Computed values

monoanion [PO2(OH)2]⁻ in water solution, tetrahedral, singlet / ωB97M-V/SMD//B3LYP-D4 with no outer waters / WBI(P–O_oxo) 1.10 / WBI(P–OH) 0.70
a-HfO2 with a surface OH coverage of 6.7 per nm², reaction [C2H3O2]* + HfCp2Me2 → Me* + [C2H3O2]Hf(C5H5)2Me* (HfCp2Me2 = bis(cyclopentadienyl)dimethylhafnium) at a full inhibitor layer of acetic acid (bound by AcOH + OH* → C2H3O2* + H2O; 6.7 per nm²), 1.19 nm² cell, gas at 10 Pa / transition-state theory on rev-vdW-DF2//r2SCAN+rVV10 (remark: not checked against measurements; from a constrained structure, not a true saddle; one patch of a glass that a learned potential made; the product can fall back, so it assumes a further step that takes 1 s; with estimated vibrations) / log10(r_net / s⁻¹) per site at 150 °C, competing reactions neglected -28.6 / log10(r_net / s⁻¹) per site at 250 °C, competing reactions neglected -26.1 / log10(r_net / s⁻¹) per site at 350 °C, competing reactions neglected -24.5
hexagonal Re2C (P63/mmc, No. 194), (10-11) top surface, current along [-12-10], single crystal with fully diffuse surfaces / r2SCAN + a Boltzmann size-effect model (remark: not checked against measurements; its bulk resistivity comes from a calculation that missed its lab check) / resistivity at 295 K for a film thickness of 5 nm 25.3 micro-ohm cm / resistivity at 295 K for a film thickness of 10 nm 18.5 micro-ohm cm / resistivity at 295 K for a film thickness of 20 nm 14.8 micro-ohm cm
tetragonal Hf2Pd (I4/mmm, No. 139), r2SCAN structure / r2SCAN + spin-orbit coupling / ⟨vF⟩ 5.47 ×10⁵ m/s
O in place of one Si atom 4.5 Å below the Mo/Si-terminated tetragonal MoSi2(110) surface / r2SCAN+rVV10 on rescaled rev-vdW-DF2 geometries (remark: the same calculation in rev-vdW-DF2 missed its lab check on pure metals) / energy to replace one silicon atom with oxygen, using gaseous H2O minus H2 as the source and solid silicon as the sink 3.91 eV
combined attack of H3PO4(aq) and H3O⁺(aq) that cleaves the Si–N bond in silicon nitride modeled as the cluster Si(OH)3-N(SiH3)2, 3 further explicit waters, etchant at 1 mol/L, its parts already together, associative path / ωB97M-V/SMD//B3LYP-D4 (remark: this method missed its lab check) / complexation free energy at 25 °C (reactant complex minus separated reactants) 16.6 kJ/mol / G_rel of the 1st TS (forming Si–O bond, 25 °C, zero at separated reactants) 49.9 kJ/mol / relative Gibbs energy of the intermediate adduct (25 °C, separated reactants taken as zero) 22.0 kJ/mol / relative free energy of TS2 at 25 °C (Si-N cleavage, separated reactants taken as zero) 27.6 kJ/mol / G_rel of the product complex (25 °C, reference: infinitely separated reactants) -20.4 kJ/mol
aqueous complexation reaction [Zn(NH2OH)(H2O)5]2+ + NH2OH = [Zn(NH2OH)2(H2O)4]2+ + H2O, ligand, in any protonation state: hydroxylamine / ωB97M-V/SMD//B3LYP-D4 with 12 explicit outer waters plus a DLPNO-CCSD(T) correction found without them (remark: the same calculation in ωB97M-V/SMD missed its lab check; the method's mean absolute error on like measurements is 2.3 log units) / common logarithm of the equilibrium binding constant at 25 °C 3.8
a free-standing (10-10) film of 8 cation layers cut from wurtzite (P63mc) AlN, bare / one-shot HSE06 on r2SCAN+rVV10 orbitals and geometries (remark: not checked against measurements; the k-mesh can miss a band edge) / energy from the valence band maximum to the vacuum level (average of both surfaces) 6.46 eV / mean of the top- and bottom-surface EAs 2.46 eV / calculated band gap Eg (counting any surface states) 4.00 eV
ligand transfer from Al(CH3CH(CH2)CH3)3Br* to TiBr3* giving Al(CH3CH(CH2)CH3)2Br* and Ti(CH3CH(CH2)CH3)Br3* on Al-terminated Al3Ti(110) / RPBE//rev-vdW-DF2 (remark: the program warned about an electronic state) / barrier height from the separately adsorbed reactants 0.91 eV
In-O bond breaking by H2O, with assistance from NH3, in the water-solvated In(OH)2(H2O)-OIn(OH)2(H2O) cluster model of In2O3, 3 further explicit waters, etchant at 1 mol/L, hydrolysis / PBE0-D3(BJ)/SMD//B3LYP-D4 (remark: this method missed its lab check; the metal has fewer neighbors than in many solids, so may react far more easily than its film; the metal may hold too few waters; ωB97M-V's barriers on metals are below measured ones; forms with a further bridge, which can be much lower, were left out) / effective activation Gibbs energy at 25 °C (maximum rise above the lowest preceding minimum, reactants included) 35.2 kJ/mol / log10 of the pseudo-first-order Eyring rate constant per bond in s⁻¹ at 25 °C and 1 mol/L etchant 6.6
hydroxylated α-cristobalite SiO2(101) with 4.9 single silanols per nm², reaction O-Hf(NEtMe)3* + tBuOH → O-Hf(NEtMe)2(OtBu)* + HNEtMe (co-reactant's ligand exchange; following O-H* + Hf(NEtMe)4 → O-Hf(NEtMe)3* + HNEtMe; the grafted Hf is bonded to one O and one OH of the surface), 1.63 nm² cell / RPBE//r2SCAN+rVV10 (remark: r2SCAN+rVV10 missed its lab check on barriers; a higher saddle may lie on the way; a lower path may exist) / energy barrier measured from the adsorbed state 0.72 eV / transition state energy with respect to the isolated reactants 0.66 eV / reverse activation energy from the adsorbed products 0.92 eV / energetic span δE, max(Ej − Ei) with state j after state i, desorption included 0.72 eV
4-atom Ta cluster on the Ru(0001) surface, unreacted with the surface / RPBE (remark: the same calculation in r2SCAN+rVV10 missed its lab check) / energy of the heaped or upright form less the flat-lying form 1.61 eV
gaseous Fe(dmbd)(CO)2, name: dicarbonyl(2,3-dimethylbutadiene)iron / ωB97M-V without VV10//ωB97X-D3(BJ) (remark: a ground state's spin is unsure) / permanent electric dipole moment 1.33 D
cubic MgO (Fm-3m, No. 225), point defect P_Mg, charge +3, no free-carrier scattering, 1e20 defects/cm³, 300 K, relaxation-time approximation / HSE06 (partly with r2SCAN force constants) + T-matrix and Boltzmann transport (remark: the same calculation in r2SCAN missed its lab check on dopants that give free carriers; the defect's scattering is probably a little low) / frequency below which phonons contribute 50% of κL 5.4 THz / MFP below which phonons contribute 50% of the lattice thermal conductivity 40 nm
porous organosilica glass (SiCOH) with Me/Si = 2/3 (simulation cell: Si27C18O45H54), reaction Si-O + HF → Si-F + H-O of one molecule with one Si-O bond, at one 1.62 Å bond picked for a low transition state, with the attacked Si bonded to 3 O and 1 C, and the leaving O to 2 Si at an angle of 136° to the bond / rev-vdW-DF2 on r2SCAN+rVV10 geometries (remark: barely checked against measurements; the glass is a bond-switching model; probably about 0.2 eV too low, to judge by coupled cluster on molecules; the highest of 2 saddles) / relative TS energy ΔETS (w.r.t. the gas-phase reactant and guest-free glass) 0.63 eV / reaction barrier measured from the molecule's most stable state beside the bond 1.03 eV
first-order saddle point along the gas-phase silylation pathway from Zn(CH3)2 + Si2H6 to Zn(SiH3)(CH3) + SiH3CH3, singlet path / ωB97X-D3(BJ) / absolute value of the imaginary frequency 233 1/cm / r(Zn–Si) for the extra bond linking the two reactants 2.44 Å / Mayer bond index of the additional Zn–Si bond joining the two reactants 0.42 / net Hirshfeld charge on the first reactant moiety 0.08 e
clean TiN(100), MoO2Cl2 adsorbed on a full inhibitor layer of HCOOH (bound by HCOOH → CHO2* + ½ H2; 5.6 per nm²), less one molecule per cell,, 1.78 nm² cell, gas at 10 Pa / transition-state theory on rev-vdW-DF2//r2SCAN+rVV10 (remark: not checked against measurements; with estimated vibrations) / log10 of the equilibrium fractional coverage by the intact molecule at 400 °C, ignoring reactions -3.6
[11-2] symmetric tilt boundary Σ83 (735) in face-centred cubic aluminum / r2SCAN meta-GGA (remark: not checked against measurements) / work of separation relative to the crystal's relaxed free surfaces 1.47 J/m^2 / bulk W_sep on the GB planes 2.14 J/m^2
LiF surface with (100) orientation, reaction Li* + F* + Sn(acac)2(g) → Li(acac)* + SnF(acac)(g) at a top Li atom (originally bonded to 5 F), 1.18 nm² cell / ωB97M-V//r2SCAN+rVV10 (remark: not checked against measurements) / reaction energy of the ligand uptake step 0.79 eV
amorphous In-Ga-Zn oxide (In:Ga:Zn = 5:1:3), In atom (bonded to 6 O at 2.15 to 2.28 Å), defect-free, quenched sample 3 / r2SCAN with semicore states (remark: such values missed their lab check, which had only other elements; a learned potential made the glass; the sign means little, as η is near 1) / ¹¹⁵In nuclear quadrupole coupling constant (C_Q) -67 MHz
Nb4N3 (I4/mmm), Co on Nb's site, the lowest of the inequivalent sites, rich limits set by the pure elements or spontaneous vacancies, ignoring other compounds / r2SCAN meta-GGA (remark: not checked against measurements) / E_sol(Co), Nb-rich, μ_Co = E_bulk(Co) 2.03 eV / E_sol(Co), N-rich, μ_Co = E_bulk(Co) 0.40 eV
a stack of MoS2, MoS2 and WS2 (bottom to top) in AbA BaB AbA stacking, sites lettered from the bottom, anions in capitals, strained to a common lattice / r2SCAN+rVV10 (remark: not checked against measurements) / valence band maximum at the Γ point with respect to the top-surface vacuum level -5.533 eV / layer 1 contribution to the VBM (layers counted from the bottom) 14 % / layer 2 contribution to the VBM (layers counted from the bottom) 52 % / layer 3 contribution to the VBM (layers counted from the bottom) 34 % / K-valley conduction band edge Ec relative to the vacuum level on the upper side -4.359 eV / contribution of layer 1 from the bottom to the conduction band minimum 0.00 %
wurtzite GaN (P63mc), As on N's site, neutral / r2SCAN meta-GGA / off-centre shift of arsenic relative to the lattice site 0.03 Å
HfZrO4 (Pc), Sr on Hf's site, an ordered alloy, in its lowest form at each charge / HSE06 hybrid DFT (remark: not checked against measurements) / relaxation volume ΔV_rel of the 0 charge state 14.9 Å^3 / biaxial strain coefficient of the formation energy, (001) plane, tensile strain positive, charge state q = 0 -195 meV/% / formation energy change per unit tensile strain under [100] uniaxial stress, defect charge 0 -80 meV/%